With Boltzmann transport at a constant relaxation time (r²SCAN's bands fitted to HSE06's, with spin-orbit coupling), we obtain for pyrite-type NiAs2 [Pa-3] (temperature: 600, bands: hse06, doping: 21) an n-type Seebeck coefficient S (CRTA, n = 10²¹ cm⁻³, T = 600 K) of 12 μV K⁻¹, a conductivity mass for n-type doping of 10²¹ cm⁻³ at 600 K of 0.51 mₑ, an electron complexity factor at 600 K and n = 10²¹ cm⁻³ of 3.8, a p-type Seebeck coefficient S (CRTA, p = 10²¹ cm⁻³, T = 600 K) of 51 μV K⁻¹, a hole transport effective mass at 600 K and a carrier density of 10²¹ cm⁻³ of 0.28 mₑ and a Fermi surface complexity factor at a hole concentration of 10²¹ cm⁻³ and 600 K of 14.9. Calculations on pyrite-type magnesium ditelluride (temperature: 600, bands: hse06, doping: 21) with Boltzmann transport at a constant relaxation time (r²SCAN's bands fitted to HSE06's, without spin-orbit coupling) yield an n-type Seebeck coefficient S (CRTA, n = 10²¹ cm⁻³, T = 600 K) of -125 μV K⁻¹, a conductivity mass for n-type doping of 10²¹ cm⁻³ at 600 K of 1.18 mₑ, an electron complexity factor at 600 K and n = 10²¹ cm⁻³ of 2.9, a maximum n-type power factor at 600 K (τ = 10 fs) of 40.8 μW/(cm K²), an n-type PF_max (best axis, 600 K, τ = 10 fs) of 40.8 μW/(cm K²) and an n-type PF_best/PF_worst at 600 K and the optimal doping for the best axis of 1.0.